DFT results

BaMgO2 [P3121] was studied in r2SCAN for the defects, against the other code's G0W0 band edges, where its p-type pinning level above the G0W0 valence band edge equals 1.07 eV and its n-type dopability limit E$_C$ − E$_F$ (E$_C$ from one-shot GW) equals -0.01 eV.

Within r2SCAN for the defects, against the other code's G0W0 band edges, hexagonal Ti$_3$Zn$_2$O$_8$ [P6$_3$mc] is found to have a p-type pinning level above the G0W0 valence band edge of 2.47 eV and an n-type dopability limit E$_C$ − E$_F$ (E$_C$ from one-shot GW) of 0.43 eV.

double perovskite MoMgBa$_2$O$_6$ was studied in r2SCAN+rVV10 for the defects, against the other code's G0W0 band edges, where its p-type pinning level above the G0W0 valence band edge equals 1.17 eV and its n-type dopability limit E$_C$ − E$_F$ (E$_C$ from one-shot GW) equals -0.57 eV.

TiSn7O16 [Pmmm] was studied in r2SCAN+rVV10 for the defects, against the other code's G0W0 band edges, where its p-type pinning level above the G0W0 valence band edge equals 1.20 eV and its n-type dopability limit E$_C$ − E$_F$ (E$_C$ from one-shot GW) equals -1.24 eV.

Ca2SnO4 [Pbam] was studied in r2SCAN for the defects, against the other code's G0W0 band edges, where its p-type pinning level above the G0W0 valence band edge equals 1.85 eV and its n-type dopability limit E$_C$ − E$_F$ (E$_C$ from one-shot GW) equals 0.24 eV.

Within r2SCAN for the defects, against the other code's G0W0 band edges, Pr2Sn2O7 [Fd-3m] is found to have a p-type pinning level above the G0W0 valence band edge of 1.49 eV and an n-type dopability limit E$_C$ − E$_F$ (E$_C$ from one-shot GW) of 0.01 eV.

Within r2SCAN for the defects, against the other code's G0W0 band edges, orthorhombic PtNd$_2$O$_4$ [Cmce] is found to have a p-type pinning level above the G0W0 valence band edge of 0.27 eV and an n-type dopability limit E$_C$ − E$_F$ (E$_C$ from one-shot GW) of 0.61 eV.

tetragonal BeZnO$_2$ [I$\bar{4}$2d] was studied in r2SCAN for the defects, against the other code's G0W0 band edges, where its p-type pinning level above the G0W0 valence band edge equals 1.12 eV and its n-type dopability limit E$_C$ − E$_F$ (E$_C$ from one-shot GW) equals 0.25 eV.

Ba3Sc2O6 [I4/mmm] was studied in r2SCAN for the defects, against the other code's G0W0 band edges, where its p-type pinning level above the G0W0 valence band edge equals 0.65 eV and its n-type dopability limit E$_C$ − E$_F$ (E$_C$ from one-shot GW) equals -0.03 eV.

Within r2SCAN for the defects, against the other code's G0W0 band edges, monoclinic Al$_2$Ge$_2$O$_7$ [C2/c] is found to have a p-type pinning level above the G0W0 valence band edge of 2.82 eV and an n-type dopability limit E$_C$ − E$_F$ (E$_C$ from one-shot GW) of 1.69 eV.

spinel Mg$_2$GeO$_4$ was studied in r2SCAN for the defects, against the other code's G0W0 band edges, where its p-type pinning level above the G0W0 valence band edge equals 2.32 eV and its n-type dopability limit E$_C$ − E$_F$ (E$_C$ from one-shot GW) equals 0.57 eV.

corundum-type Mg4Ta2O9 [P-3c1] was studied in r2SCAN for the defects, against the other code's G0W0 band edges, where its p-type pinning level above the G0W0 valence band edge equals 2.31 eV and its n-type dopability limit E$_C$ − E$_F$ (E$_C$ from one-shot GW) equals 0.83 eV.